r2SCAN+rVV10 run on Pca2_1 HfO₂ with 12.5 cat.% La filling consecutive cation layers one by one along the a axis and compensating V_O on 3.12% of O sites, stress-free, Hf28La4O62 cell finished: La effective coordination number = 6.7, mean bond length at La sites = 2.402 angstrom, Hf effective coordination number = 6.5, mean bond length at Hf sites = 2.129 angstrom, O effective coordination number = 3.2, mean bond length at O sites = 2.140 angstrom
r2SCAN meta-GGA run on Ru (Fm-3m), in uniaxial strain normal to (100), lateral lattice held (remark: run without spin, though a magnetic state lies lower at the highest stress; past the first instability in r2SCAN) finished: true stress in tension at 27% strain = 56.8 GPa, true stress in tension at 30% strain = 55.9 GPa, true stress in tension at 33% strain = 54.3 GPa
r2SCAN ΔSCF on r2SCAN+rVV10 geometries run on clean Ni(111) surface, surface Ni atom (bonded to H and 9 Ni, and to S of the adsorbate; 0.1 Å above the adsorbate-free surface's top heavy atom) beside reacted EtSH (split into C2H5S (on Ni) and H (on Ni)), coverage 1.20 per nm² (remark: its lab check passed, but had no case like this; other products may be lower; about the mean of a spin-split line) finished: Ni 2p3/2 core-level shift with respect to the substrate line = 0.25 eV, initial-state component of the Ni 2p3/2 binding energy shift with respect to the substrate line = -0.20 eV, Ni 2p3/2 final-state shift vs. the substrate line = 0.45 eV
LDA on r2SCAN+rVV10 geometries run on a shorted capacitor of wurtzite Al0.67Sc0.33N (0001) between Ru(0001) electrodes, 8 cation planes thick, ordered alloy with zigzag chains of the rarer cation, hcp Ru strained to fit the film, abrupt single-domain model, with 2/3 N added for each outermost cation at its top interface, polarized away from the top interface (remark: the same calculation in HSE06 missed its lab check) finished: electron Schottky barrier height with polarization pointing away from the interface = 1.99 eV, Φn (P pointing toward the interface) = 1.27 eV, p-type SBH (polarization away from the interface) = 0.60 eV, Schottky barrier for holes ΦBp (P toward the contact) = 1.32 eV
BEEF-vdW on rev-vdW-DF2 geometries run on bare Cu(100) surface, ordered monolayer of the carboxylic acid C12H22O2 (R-COOH → RCOO* + ½ H2, R = undec-10-enyl), 5.26 molecules per nm², 2 per cell (remark: this kind of calculation missed its lab check; such changes were mostly too negative) finished: work function change upon coating = -0.38 eV
r2SCAN+rVV10 run on amorphous SiO2 with 1.4 free OH per nm², ligand transfer O* + WOF4 → O-WOF3* + F*, which hands F to a top Si atom (originally bonded to 4 O), 1.45 nm² cell (remark: one patch of a glass that a learned potential made; the site is in a strained three-membered ring; the surface is metastable, as it has a lower form) finished: zero-point vibrational energy correction to the barrier from the adsorbed state = -0.04 eV, ΔZPE‡ (separated reactants → TS) = 0.01 eV, ZPE correction to the adsorption energy before reaction = 0.05 eV, ZPVE correction to ΔE_rxn (product relative to separated reactants) = 0.05 eV
r2SCAN meta-GGA run on amorphous gallium zinc oxide with an atomic Ga:Zn ratio of 5:1, O atom (bonded to 3 Ga; 3.80 Å from the defect) at an O vacancy with one H 3.9 Å away (charge -1; as H on metal; the missing O was bonded to 2 Ga and 2 Zn; the metals nearest to the vacant site are Ga at 1.4 Å, Ga at 1.7 Å, Ga at 2.1 Å, Ga at 3.0 Å and Ga at 3.6 Å) (remark: not checked against measurements; a learned potential made the glass; metals trap two of the electrons; without the cell's charged background, about 0.2 eV higher per unit of positive charge; with the core hole its sign may differ) finished: initial-state O 1s core-level shift (CLS) from the mean O binding energy in the defect-free film = -0.21 eV, initial-state O 1s core-level shift (CLS) from the same atom's binding energy in the pristine structure = 0.27 eV
HSE06 hybrid DFT run on wurtzite AlN (P6₃mc, No. 186), substitutional strontium on the aluminum site, net spin 3 μB at charge +2 and 2 μB at charge +1, in a metastable form at charge +1 (remark: the spin is unsure; such values missed their lab check) finished: PL FWHM (0 K, electron capture, initial charge +2) = 0.37 eV
r2SCAN meta-GGA run on zinc blende InP, substitutional oxygen on the phosphorus site next to hydrogen at an interstitial site, charge +2, Cs symmetry, atom: the defect's O, with 1 H and 2 In as neighbours (remark: the structure may be metastable in r2SCAN) finished: on-site force constant along the stiffest axis (all other atoms fixed) = 47.2 eV/Å², second-largest eigenvalue of the single-atom Hessian (all other atoms frozen) = 6.80 eV/Å², on-site force constant along the softest direction (all other atoms fixed) = 2.74 eV/Å²
PBEsol ΔSCF on r2SCAN+rVV10 geometries run on Cl-terminated Si₀.₅Ge₀.₅(100)-(2×1) (one Cl per dimer atom), O atom (bonded to Ru; one of 2 alike) of intact adsorbed RuO4, coverage 0.82 per nm² (remark: its lab check passed, but had no case like this; one random arrangement of the alloy; at best metastable, as a reacted form is lower; a bond of the surface opens; less sure, as electrons probably drifted into a level that the hole pulls down) finished: O 1s BE (vs. E_vac of the adsorbate-free surface, one-point calibration to experiment) = 536.06 eV
ωB97M-V//ωB97X-D3(BJ) run on gaseous W(CO)4(NCMe), name: (acetonitrile)tetracarbonyltungsten finished: C 2p character of the added electron's orbital in the geometry-optimised anion = 38 %, N 2p character of the added electron's orbital in the geometry-optimised anion = 12 %, added-electron orbital character not attributable to occupied free-atom shells (geometry-optimized anion) = 7 %
DD-PBE0 on HSE06 geometries run on cubic Y₂O₃, substitutional calcium on the yttrium site next to substitutional hafnium on the yttrium site, charge +1, spin 1/2, on the Y site with 6 O at a mean 2.28 Å and the Y site with 6 O at a mean 2.28 Å, about C1 symmetry, nucleus: O with 4 Y at 2.25 to 2.33 Å, 2.85 Å from the atom with the most spin finished: isotropic hyperfine interaction with the oxygen-17 nucleus = -7.07 MHz, axial component of the ¹⁷O hyperfine tensor, (A∥ − A_iso)/2 = -9.45 MHz, spin-up minus spin-down electron count in the atom's Voronoi cell = 0.053 electrons